First-principles data

zircon (ZrSiO4), K_Si center by DD-RSH-CAM => r_min(K–O), charge state q = +3 2.29 Å, K off-site displacement, q = +3 1.43 Å, r_min(K–O), charge state q = +2 2.29 Å, K off-site displacement, q = +2 1.39 Å, r_min(K–O), charge state q = +1 2.27 Å, K off-site displacement, q = +1 1.26 Å